Calculated properties

hydrohalite (NaCl·2H2O) by r²SCAN+rVV10 -> mean Bader charge (Na) 0.89 e, mean Bader charge (O) -1.25 e, mean Bader charge (H) 0.60 e, mean Bader charge (Cl) -0.79 e
PrFe4B4 (P42/n) by r2SCAN -> states at the Fermi level per eV per atom of its element (Pr 5d) 0.35, states at the Fermi level per eV per atom of its element (Fe 3d) 0.75, states at the Fermi level per eV per atom of its element (B 2p) 0.086
FeNiCu (Imm2) by r2SCAN -> unscreened plasma energy of free electrons 6.88 eV, least unscreened plasma energy over polarisations 6.40 eV, lowest plasmon 11.65 eV, plasmonic quality −ε1/ε2 at 633 nm 0.14, sunlight absorbed by an opaque piece 34 %, daylight through a 10 nm film 18 %
Li2CuP2O7 (C2/c) by r²SCAN+U -> energy above hull 0.0 meV/atom, density 2.85 g/cm³
TlGaTeO6 (P-31c) by HSE06 -> computed band gap 2.12 eV
Ca2PtCu3Ga4 (P-4m2) by r2SCAN -> elastic constant (C11) 119 GPa, elastic constant (C12) 53.8 GPa, elastic constant (C13) 74.2 GPa, elastic constant (C33) 138 GPa, elastic constant (C44) 40.8 GPa, elastic constant (C66) 29.1 GPa
CrPd6Zn (P4/mmm) by r2SCAN -> formation energy -0.25 eV per atom
Nb3SbTe3 (P63/m) by r²SCAN+rVV10 -> shear modulus 41.5 GPa, Young's modulus 104 GPa, Poisson ratio 0.26, density 7.25 g/cm³, hydrostatic bulk modulus 70.7 GPa, universal anisotropy index 0.72
CaHfPd2 (P4/mmm) by r2SCAN -> field gradient Vzz (Ca) -2.98 ×10²¹ V/m², field gradient's asymmetry (Ca) 0.00, quadrupole coupling size (Ca) 2.94 MHz, highest NQR line (Ca) 0.629 MHz, field gradient Vzz (Hf) 10.9 ×10²¹ V/m², field gradient's asymmetry (Hf) 0.00
Hf2V2O8(SO4) (Cc) by r²SCAN shifted to the HSE06 gap -> refractive index at 589 nm (at 46° from a) 1.84, refractive index at 589 nm (along b) 1.88, refractive index at 589 nm (at 11° from c) 1.88
C8H6BCl2N (P-1) by r²SCAN+rVV10 -> volume 11.4 Å³ per atom
Rb6Ge2O7 (P21/c) by HSE06 -> computed band gap 4.60 eV
RbNaZn3O4 (Cm) by r2SCAN -> mean Bader basin volume (Rb) 22.0 Å³, mean Bader basin volume (Na) 8.2 Å³, mean Bader basin volume (Zn) 11.3 Å³, mean Bader basin volume (O) 14.8 Å³
CsV2TeO8 (P-3) by r2SCAN -> states at the Fermi level per eV per atom of its element (V 3d) 0.74, states at the Fermi level per eV per atom of its element (Te 5s) 0.87, states at the Fermi level per eV per atom of its element (Te 5p) 0.008, states at the Fermi level per eV per atom of its element (O 2p) 0.17
Ca3La3Au4 (Amm2) by r2SCAN -> colour CIELAB (L*) 84, colour CIELAB (a*) -3, colour CIELAB (b*) 8, colour CIELAB (C*) 9
Ca2ScPd4Sn3 (P-4m2) by r2SCAN -> nearest neighbours (Pd–Sn) 2.60 Å, nearest neighbours (Sc–Pd) 2.72 Å, nearest neighbours (Ca–Sn) 3.37 Å
SrBe13 (Fm-3c) by r2SCAN -> shear modulus 120 GPa, Young's modulus 254 GPa, Poisson ratio 0.06, density 2.41 g/cm³, hydrostatic bulk modulus 95.9 GPa, universal anisotropy index 0.01; vs observed: density 2.378 g/cm³ (X-ray density)
MnSeS (R3m) by r²SCAN+rVV10 shifted to the HSE06 gap -> computed onset above band gap 0.49 eV, onset of direct absorption at 10 per μm 1.11 eV, direct absorption at 589 nm 36 per μm, efficiency of an ideal solar cell 0.5 μm thick by direct absorption 7.1 %
HfTiB4 (P6/mmm) by r2SCAN -> interband ε2 (3 eV) 14, interband ε2 (5 eV) 8.5
Ta3Te2Se4 (P3m1) by r²SCAN+rVV10 -> computed band gap 0.00 eV
ScCo4Ru (F-43m) by r2SCAN -> absorption of a small sphere in water (400 to 700 nm) 11 μm²/μm³, absorption of a small sphere in water (700 to 1350 nm) 4.0 μm²/μm³
V6WGe (Pm-3) by r2SCAN -> volume 13.7 Å³ per atom
BaSeO4 (P21/c) by r2SCAN -> field gradient Vzz (Ba) 6.63 ×10²¹ V/m², field gradient's asymmetry (Ba) 0.51, quadrupole coupling size (Ba) 37.9 MHz, highest NQR line (Ba) 19.7 MHz, field gradient Vzz (Se) 1.05 ×10²¹ V/m², field gradient's asymmetry (Se) 0.88
Rb4La3PuSe8 (R-3m) by r²SCAN+rVV10 shifted to the HSE06 gap -> computed onset above band gap 0.30 eV, onset of direct absorption at 10 per μm 3.82 eV, direct absorption at 589 nm 0.00 per μm, efficiency of an ideal solar cell 0.5 μm thick by direct absorption 4.4 %